compound & symmetry & case & functional & remark & result \\
\hline
VNi₁₅Al₄ intermetallic & P4/mmm & - & DFT (r2SCAN) & the magnetic order is undecided & net magnetization 0.13 μB/atom \\
(1̄12)-oriented C₁₃H₇NF₄ surface & P1̄ & - & r2SCAN+rVV10 & - & specific surface energy 0.11 J/m^2 \\
TlBi2F7 & Cmmm & - & r2SCAN+rVV10 & - & formation energy -2.45 eV atom⁻¹ \\
wurtzite InP & P63mc & - & r2SCAN+rVV10 & - & relative total energy ΔE of the NaCl-type polymorph 231 meV/atom \\
hafnium zirconium oxide Hf₂Zr₂O & P4/mmm & - & DFT (r2SCAN) & - & volume 18.5 Å3/atom \\
C3 N6 Nd2 & C2/m & - & DFT (r2SCAN) & - & formation energy -0.89 eV atom⁻¹ \\
magnesium manganese telluride MgMnTe₂ & P4̄m2 & (100) slab & DFT (r2SCAN) & - & specific surface energy 0.40 J/m^2 \\
Mn₅Ir intermetallic & Cmmm & (131) slab & DFT (r2SCAN) & - & work function 4.65 eV \\